{"compound": "TaN on GaSb(001)", "method": "r2SCAN with HSE06 band edges", "remark": "this method failed a lab check: a barrier's change between two contacts on one III–V crystal; this method failed a lab check: a barrier's change between two nitrides or other such compounds on Si or Ge", "φ_Bn [eV]": 0.55, "φ_Bp [eV]": -0.01}
{"compound": "Si/Ge heterojunction, coherently strained to (110)-oriented Si0.75Ge0.25", "method": "HSE06 + SOC", "CBM of Ge relative to Si [eV]": 0.338, "VBM of Si relative to Ge [eV]": -0.958, "theoretical band gap of Si [eV]": 1.052, "theoretical band gap of Ge [eV]": 0.432, "experiment": "the interface of Si with Ge: conduction band offset = 0.23 eV (in size, 298 K, n-Ge on p-Si heterojunction, capacitance-voltage), valence band offset = 0.83 eV (in size, film, Ge pseudomorphically strained on Si, X-ray photoelectron spectroscopy)"}
{"compound": "I4/mcm TlInTe2(110) on P-3m1 Nd2O2Se(0001)", "method": "r2SCAN+rVV10", "work of separation W_sep [J m-2]": 0.33, "closest atomic contact across the interface [angstrom]": 3.12, "interface dipole Δ [eV]": -0.13}
{"compound": "HfGe2 on CdTe(110)", "method": "r²SCAN", "interfacial energy γ [J m-2]": 0.57}
{"compound": "1L h-BN contacted by CuZn(110)", "method": "r2SCAN+rVV10 with HSE06 band edges", "φ_Bn [eV]": 3.199, "φ_Bp [eV]": 2.422}
{"compound": "HfMn on amorphous HfO2", "method": "r2SCAN with HSE06 band edges", "remark": "a learned potential made the glass; doubtful", "φ_Bp [eV]": 4.283}
{"compound": "AlN/AlGaN (Al content 68.75%) heterojunction, coherently strained to (0001)-oriented Al0.6875Ga0.3125N", "method": "HSE06 + SOC", "remark": "this method failed a lab check: barrier for holes", "VBM of AlN relative to Al0.6875Ga0.3125N [eV]": -0.154}
{"compound": "tetragonal CrO2(100)/cubic BaS(100) junction", "method": "r2SCAN+rVV10", "remark": "this method failed a lab check: work of separation", "work of separation W_sep [J m-2]": 0.80}
{"compound": "Si(001) contacted by LaPb3", "method": "r²SCAN", "interfacial energy γ [J m-2]": 0.68}
{"compound": "F-43m AlSb(100) on R-3m NaLuS2(10-14)", "method": "r2SCAN+rVV10", "work of separation W_sep [J m-2]": 0.50, "closest atomic contact across the interface [angstrom]": 2.32, "interface dipole Δ [eV]": 1.70}
{"compound": "orthorhombic Ru2Si(001)/cubic RuSi(110) junction", "method": "r2SCAN+rVV10", "remark": "this method failed a lab check: work of separation", "work of separation W_sep [J m-2]": 4.44}
{"compound": "I-42d ZnGeAs2(110) on I-42d ZnSnP2(110)", "method": "r2SCAN+rVV10", "ideal work of separation [J m-2]": 1.82, "minimum atom–atom separation across the interface [angstrom]": 2.34, "interface dipole Δ [eV]": -0.01}
{"compound": "β-Ga2O3(-201) contacted by YSb", "method": "r²SCAN", "interfacial energy γ [J m-2]": -2.66}
{"compound": "orthorhombic NiGe(101)/trigonal SiTe2(10-10) junction", "method": "r2SCAN+rVV10", "work of separation W_sep [J m-2]": 1.40, "closest atomic contact across the interface [angstrom]": 2.27, "interfacial contact potential [eV]": 0.06}
{"compound": "K0.5Ag0.5NbO3/La0.5Bi0.5GaO3 heterojunction, coherently strained to (001)-oriented La0.5Bi0.5GaO3", "method": "a dielectric-dependent hybrid + SOC", "VBM of K0.5Ag0.5NbO3 relative to La0.5Bi0.5GaO3 [eV]": -0.108, "theoretical band gap of K0.5Ag0.5NbO3 [eV]": 2.511, "theoretical band gap of La0.5Bi0.5GaO3 [eV]": 4.082}
{"compound": "c-BN(110) contacted by Mo", "method": "r²SCAN", "interfacial energy γ [J m-2]": 3.44}